## monoclinic LiCu7Ga8O16 (lithium copper gallium oxide) (C2/m)
r²SCANh results
total magnetic moment per atom: 0.00 μB/atom